{"formula": "ordered ZnS0.4Te0.6", "sg": "R3m", "xc": "r²SCAN", "directionally averaged hole effective mass (harmonic mean) [m_0]": 0.278}
{"formula": "ordered WS0.25Se1.75", "sg": "Cm", "case": "nanosheet, 2 layers", "xc": "rev-vdW-DF2", "directionally averaged hole effective mass (harmonic mean) [m_0]": 1.348}
{"formula": "Al6SbP2As3", "sg": "P31m", "xc": "PBE+D3(BJ)", "directionally averaged hole effective mass (harmonic mean) [m_0]": 0.329}
{"formula": "ordered Ga0.375Al0.625As", "sg": "Cm", "xc": "TPSS", "directionally averaged hole effective mass (harmonic mean) [m_0]": 0.186}
{"formula": "ordered Sn0.25Si0.75C", "sg": "P-43m", "xc": "LAK", "remark": "doubtful", "directionally averaged hole effective mass (harmonic mean) [m_0]": 0.647}
{"formula": "Cu3TaSeS3", "sg": "R3m", "xc": "GGA-PBEsol", "directionally averaged hole effective mass (harmonic mean) [m_0]": 0.686, "mixing energy relative to Cu3TaS4 and Cu3TaSe4 in the P-43m structure [meV/atom]": -3.135, "Hill shear modulus [GPa]": 26.97, "VRH-averaged elastic modulus E [GPa]": 67.14, "highest Gamma-point phonon wavenumber of the calculated cell [cm⁻¹]": 411.6, "polycrystalline Poisson's ratio ν (Hill average)": 0.245}
{"formula": "ordered In0.5Al0.5As0.5Sb0.25P0.25", "sg": "Pm", "xc": "LDA", "directionally averaged hole effective mass (harmonic mean) [m_0]": 0.320, "mixing energy relative to InAlAsSb and InAlAsP in the Pmn21 structure [meV/atom]": 16.54, "Hill shear modulus [GPa]": 33.79, "VRH-averaged elastic modulus E [GPa]": 86.33, "highest Gamma-point phonon wavenumber of the calculated cell [cm⁻¹]": 395.8, "polycrystalline Poisson's ratio ν (Hill average)": 0.277}
{"formula": "CaCdF4", "sg": "C2/m", "xc": "GGA-PBEsol", "remark": "doubtful", "directionally averaged hole effective mass (harmonic mean) [m_0]": 4.125}
{"formula": "3R-molybdenum(IV) selenide", "case": "nanosheet, 3 layers", "xc": "rev-vdW-DF2", "directionally averaged hole effective mass (harmonic mean) [m_0]": 0.889}
{"formula": "ordered BiSbS1.5Te0.5Se", "sg": "Pm", "xc": "r2SCAN+rVV10", "directionally averaged hole effective mass (harmonic mean) [m_0]": 0.518}
{"formula": "Bi3SbTe6", "sg": "Pm", "case": "nanosheet, 1 layer", "xc": "GLLB-SC", "directionally averaged hole effective mass (harmonic mean) [m_0]": 0.578}
{"formula": "Ba3MgZn2B3O9F3", "sg": "R3", "xc": "vdW-DF-cx", "directionally averaged hole effective mass (harmonic mean) [m_0]": 2.117}
{"formula": "ordered CdTe0.75S0.25", "sg": "P-43m", "xc": "GGA-PBE", "directionally averaged hole effective mass (harmonic mean) [m_0]": 0.136}
{"formula": "Sn2GeSe6", "sg": "C2/m", "case": "sheet, 1 layer", "xc": "SCAN", "directionally averaged hole effective mass (harmonic mean) [m_0]": 0.378}
{"formula": "Ga2Te2ClI", "sg": "P2/m", "case": "sheet, 1 layer", "xc": "PBE+D3(BJ)", "directionally averaged hole effective mass (harmonic mean) [m_0]": 0.384}
{"formula": "InGaSe2", "case": "sheet", "xc": "PBE+rVV10L", "directionally averaged hole effective mass (harmonic mean) [m_0]": 2.703}